According to DFT-r2SCAN, CoVO4 in Fmm2 has a calculated density of 4.45 g/cm^3, an E_hull (compound itself excluded from the hull) of 191 meV per atom, a cohesive energy per atom of 5.26 eV/atom and a Fermi-level density of states of 0.19 per eV per atom.

According to r2SCAN+rVV10, uranyl fluoride in R-3m, no. 166 has a calculated density of 6.67 g/cm^3, an E_hull (compound itself excluded from the hull) of -96 meV per atom and a cohesive energy per atom of 6.16 eV/atom. Experimentally, it has a density of 6.37 g/cm³.

At the DFT-PBE level, Ru2NbTi in R-3m, no. 166 shows a G of 52 GPa and a Young's modulus of 146 GPa.

According to r2SCAN+rVV10, U3O7(OH)4 in P1 has a net magnetic moment μ of 0.00 μB per atom.

According to DFT-r2SCAN, CaSnGeO5 in C2/c has a calculated density of 5.03 g/cm^3, an E_hull (compound itself excluded from the hull) of -16 meV per atom and a cohesive energy per atom of 5.23 eV/atom.

At the DFT-HSE06 level, Lu2LaO3F3 in Cm, no. 8 shows a heat of formation of -3.92 eV/atom.

At the HSEsol level, Ba2ZrSnO6 in Fm-3m shows an average volume per atom of 14.0 Å³/atom.

At the DFT-r2SCAN level, β-PbLi in Pm-3m, no. 221 shows a heat of formation of -0.32 eV/atom. In experiments on it, the formation enthalpy is -61.2 kJ/mol (β-brass type, 298 K).

According to DFT-r2SCAN, TiBeK2O4 in C222_1, no. 20 has a net magnetic moment μ of 0.00 μB per atom.

At the DFT-r2SCAN level, InIr2Sc in Fm-3m, no. 225 shows a B_0 of 194 GPa.

At the r2SCAN+U+V (U and V by linear response) level, CuCl2 in I-42d (element: Cu) shows a maximum local magnetic moment (r2SCAN+U+V) of 0.69 Bohr magnetons.

According to r2SCAN+rVV10, Rb2MgSnO4 in Pnnm has a B_0 of 102 GPa.